Calculated properties

At the r²SCAN shifted to the HSE06 gap level, orthorhombic perovskite sodium tantalate in Pnma shows a n(0) of 2.08, a high-frequency dielectric constant of 4.31, a refractive index n (λ = 589 nm) of 2.14, a double refraction at long wavelengths of 0.006, a birefringence at a wavelength of 589 nm of 0.007 and an Abbe value of 24. According to r2SCAN meta-GGA, MgAg14In intermetallic in Amm2 has a cell volume per atom of 17.6 Å^3/atom. According to r2SCAN meta-GGA, ordered Hf0.5Zr0.5Al2 in F-43m has a bulk modulus B of 125 GPa. According to r2SCAN meta-GGA, the palladium gallium arsenide Pd4GaAs in Pnma has a Pd 4d electron count per atom (filled states) of 9.2, an occupied Pd 4d band center relative to the Fermi level of -3.16 eV, a Ga 4s electron count per atom (filled states) of 1.2, an occupied Ga 4s band center relative to the Fermi level of -7.02 eV, a Ga 4p electron count per atom (filled states) of 2.1 and an occupied Ga 4p band center relative to the Fermi level of -3.60 eV. At the r2SCAN meta-GGA level, the barium iridium germanide BaIr3Ge2 in P6/mmm shows an elastic stiffness constant C11 of 264 GPa, an elastic stiffness constant C12 of 78.8 GPa, an elastic stiffness constant C13 of 124 GPa, an elastic stiffness constant C33 of 319 GPa and an elastic stiffness constant C44 of 83.5 GPa. At the r²SCAN+U+rVV10 shifted to the HSE06 gap level, C3H7NNiO7 in P212121 shows a direct optical absorption onset E_onset at 1 μm⁻¹ of 5.89 eV, a calculated onset energy in excess of the band gap E_g of 0.05 eV, a direct optical absorption onset E_onset at 10 μm⁻¹ of 6.84 eV, an optical absorption coefficient for vertical transitions at a wavelength of 589 nm of 0.00 per μm and a photovoltaic efficiency limit of a 0.5 μm film from direct optical transitions of 0.0 %. According to r2SCAN meta-GGA, Na2PuAlH8 in P2/m has a modulus of the Pu atomic spin moment with SO coupling of 4.14 Bohr magnetons. At the r2SCAN meta-GGA level, LaY2Pd9 intermetallic in P4/mmm shows an E_f of -0.86 eV/atom.